| formula | space group | functional | resistivity–mean free path product along the worst axis [×10⁻¹⁶ Ω m²] |
|---|---|---|---|
| Sc8CAs3S3 | R-3m, No. 166 | DFT-r2SCAN | 25.6 |
| intermetallic TiAuGa2 | P4/mmm, No. 123 | DFT-r2SCAN | 13.7 |
| intermetallic RhCu3 | Cmmm, No. 65 | DFT-r2SCAN | 10.4 |
| intermetallic ZrMn2 | P63/mmc, No. 194 | DFT-r2SCAN | 39.3 |